DFT results

r2SCAN with HSE06 band edges run on ordered In0.25Al0.75As (P-43m, #215), V_In center finished: (2−/−) CTL above the VBM = 1.02 eV, (2−/−) CTL below the CBM = 1.16 eV, (3−/2−) CTL above the VBM = 1.35 eV, (3−/2−) CTL below the CBM = 0.82 eV
HSE run on ordered Mg0.25Cd0.75Te (Amm2, #38), Cd_i center (remark: further charges may be stable) finished: (0/2+) CTL above the VBM = 1.61 eV, (0/2+) CTL below the CBM = 0.30 eV
r2SCAN with HSE06 band edges run on alpha-ZnP2O6 (C2/c), C on O's site, site 8f at 0.15 0.26 0.19 finished: (2+/4+) CTL above the VBM = 1.25 eV, (2+/4+) CTL below the CBM = 5.83 eV, (+/2+) CTL above the VBM = 2.23 eV, (2−/−) CTL above the VBM = 4.33 eV, (2−/−) CTL below the CBM = 2.75 eV
HSE run on monoclinic gallium oxide, (V_O + Ge_Ga) complex (remark: Ge_Ga–v_O(+3) is lower with its parts further apart) finished: (+/3+) CTL above the VBM = 2.16 eV, (+/3+) CTL below the CBM = 2.03 eV
PBE0 run on rhombohedral lanthanum aluminate (R-3c, #167), (Hf_Al + F_O) complex finished: (+/2+) CTL above the VBM = 5.72 eV
r2SCAN with HSE06 band edges run on LaTmO3 (Pnma), interstitial O (remark: 4f levels left out) finished: (+/2+) CTL above the VBM = 0.09 eV
HSE run on Sc2GeSe4 (Fd-3m), interstitial Se (remark: further charges may be stable) finished: (2−/0) CTL above the VBM = 0.59 eV, (2−/0) CTL below the CBM = 0.66 eV
r2SCAN with HSE06 band edges run on In2Ti2O7 (C2/m, #12), V_Ti center (remark: further charges may be stable) finished: (3+/4+) CTL above the VBM = 1.03 eV, (3+/4+) CTL below the CBM = 3.84 eV
r2SCAN with HSE06 band edges run on Bi4V2O11 (P-1), V on Bi's site, site 2i at 0.26 0.09 0.35 (remark: further charges may be stable) finished: (+/2+) CTL above the VBM = 2.43 eV, (+/2+) CTL below the CBM = 0.87 eV
r2SCAN with HSE06 band edges run on potassium tellurite (P-3, #147), vanadium substitutional on Te finished: (−/+) CTL above the VBM = 2.90 eV, (−/+) CTL below the CBM = 1.86 eV
HSE run on Ca5Si2O8(CO3) (P21/c, #14), V_Ca center, Wyckoff 4e, x = 0.33, y = 0.01, z = 0.13 finished: (−/0) CTL above the VBM = 0.33 eV, (−/0) CTL below the CBM = 6.07 eV
HSE run on Cr2Ta2O11 (R-3m, #166), V_O center, Wyck. 18h, x/a = 0.16, y/b = 0.84, z/c = 0.6 (remark: further charges may be stable) finished: (+/2+) CTL above the VBM = 1.74 eV, (+/2+) CTL below the CBM = 1.43 eV